Simulation summary

compound  space group  system  method  remark  result
alpha-quartz silicon dioxide  #154  P–P defect pair (P_Si–P_Si), net spin 1 μB at charge -1 and 0 μB at charge -2, in a metastable form at charge -1  HISS  one charge is never the lowest (negative U)  mass-weighted atomic displacement between the relaxed -1 and -2 charge states 9.29 amu^½ Å; largest atom displacement on changing charge state, -1/-2 0.95 Å
wurtzite AlN  P63mc  Re on Al's site, net spin 0 μB at charge +4 and 1 μB at charge +3  HISS  an unsure charge correction  mass-weighted atomic displacement between the relaxed +4 and +3 charge states 1.25 amu^½ Å; largest atom displacement on changing charge state, +4/+3 0.08 Å
α-aluminium oxide  -  Ta at an interstitial site, net spin 1 μB at charge 0 and 2 μB at charge -1, in a metastable form at charge 0  HISS  one charge is never the lowest (negative U); the spin is unsure  mass-weighted atomic displacement between the relaxed 0 and -1 charge states 6.18 amu^½ Å; largest atom displacement on changing charge state, 0/-1 0.84 Å
monoclinic HfO2  P21/c  Si on Hf's site next to Si on Hf's site, net spin 0 μB at charge 0 and 1 μB at charge -1  DD-r2SCAN  one charge is never the lowest (negative U)  mass-weighted atomic displacement between the relaxed 0 and -1 charge states 6.61 amu^½ Å; largest atom displacement on changing charge state, 0/-1 0.81 Å
beta-trisilicon tetranitride  #176  O–vacancy defect pair (O_N–V_N), on the N site with 3 Si neighbours at a mean 1.73 Å and the N site with 3 Si neighbours at a mean 1.74 Å, net spin 0 μB at charge 0 and 1 μB at charge -1, in a metastable form at charge -1  DFT (r2SCAN)  -  mass-weighted atomic displacement between the relaxed 0 and -1 charge states 1.92 amu^½ Å; largest atom displacement on changing charge state, 0/-1 0.19 Å
elemental silicon (Si)  -  B–Mn defect pair (B_Si–Mn_i), net spin 5 μB at charge +1 and 4 μB at charge 0  hybrid DFT (HSE06)  -  mass-weighted atomic displacement between the relaxed +1 and 0 charge states 0.92 amu^½ Å; largest atom displacement on changing charge state, +1/0 0.06 Å